{"compound": "Rb2TcBr2I4(001) slab", "space_group": "#12", "system": "d_slab = 12.6 Å", "method": "MS-B86bl", "remark": "doubtful: it includes the strain energy of another functional's geometry", "surface energy [J/m2]": 0.01}
{"compound": "Ti6RhCu", "space_group": "#139", "method": "PET-MAD-S 1.6 (machine-learned potential)", "bulk modulus [GPa]": 119}
{"compound": "Ti2Ta3NbMn6", "space_group": "#107", "method": "GAM", "remark": "doubtful: it includes the strain energy of another functional's geometry", "formation energy [eV/atom]": 0.03}
{"compound": "hexagonal cesium trichlorovanadate(II)", "system": "(11-20) surface, d_slab = 14.4 Å", "method": "r²SCAN+rVV10", "remark": "not the ground state", "ionization potential [eV]": 3.56}
{"compound": "MoCo2Al", "space_group": "P4/mmm", "system": "neutral Al vacancy, 32-atom cell, from the pure elements", "method": "DFT-r2SCAN", "formation energy [eV]": 3.52}
{"compound": "CdGe2O5(010) slab", "space_group": "#2", "system": "d_slab = 9.9 Å", "method": "SOGGA", "remark": "doubtful: it includes the strain energy of another functional's geometry", "surface energy [J/m2]": 1.21}
{"compound": "TiMo3Te8", "space_group": "P-6m2", "system": "neutral Ti interstitial, 36-atom cell", "method": "DFT (LDA)", "density of states within about 0.4 eV of the Fermi level [states/eV per atom]": 0.347}
{"compound": "AgGaOS", "space_group": "#14", "method": "HLE17", "hole mass (harmonic mean over directions) [m_e]": 1.882}
{"compound": "La2AgGa2", "space_group": "#12", "method": "rMS-RPBEl", "density of states within about 0.4 eV of the Fermi level [states/eV per atom]": 0.822}
{"compound": "Ta4Rh5", "system": "(100) film, about 8 Å thick ({110} on the underlying cubic axes)", "method": "DFT-PBEsol", "lattice constant a [Å]": 3.903, "lattice constant b [Å]": 8.390, "mean distance to the nearest neighbour [Å]": 2.566, "height between the outermost atoms [Å]": 7.188}
{"compound": "Sr9LaPd4In2", "space_group": "#1", "system": "two dopants in close proximity", "method": "DFT-r2SCAN", "shortest distance between the two La atoms [Å]": 3.668}
{"compound": "HfTa5W6", "space_group": "#12", "system": "neutral antisite Ta on the W sublattice (Ta_W) (14-fold site), supercell of 24 atoms", "method": "DFT-HSE06", "density of states within about 0.4 eV of the Fermi level [states/eV per atom]": 0.747}